{"formula": "FeAl4", "sg": "No. 87", "xc": "HSE12s", "average DOS within approximately ±0.2 eV of the Fermi level [states/eV per atom]": 0.329}